Computed values

a-InGaZnO4 obtained at a quenching rate of 3 K ps⁻¹, In atom (bonded to 5 O; 2.83 Å from the defect) at an O vacancy with one H 3.4 Å away (charge -1; as H on metal; the missing O was bonded to 2 Ga and 2 Zn; the metals nearest to the vacant site are Zn at 1.3 Å, Zn at 1.6 Å, Ga at 2.3 Å, In at 2.8 Å and Ga at 3.2 Å) by r2SCAN (remark: not checked against measurements; a learned potential made the glass; it may ionize in a larger cell; metals trap two of the electrons, and in HSE06 such forms are almost never as stable as charge +1; without the cell's charged background, about 0.2 eV higher per unit of positive charge; with the core hole its sign may differ) → initial-state In 1s binding-energy shift (relative to its element's mean in the defect-free film) 0.10 eV, initial-state In 1s binding-energy shift (relative to the same atom without the defect) 0.07 eV
gas-phase ligand exchange V(N(CH3)2)4 + Si2H6 → VH(N(CH3)2)3 + CH3N(CH3)SiH2SiH3 by ωB97M-V//ωB97X-D3(BJ) → Eckart tunneling factor at the highest transition state (100 °C) 1, Eckart tunneling factor at the highest transition state (200 °C) 1, Eckart tunneling factor at the highest transition state (300 °C) 1, Eckart tunneling factor at the highest transition state (400 °C) 1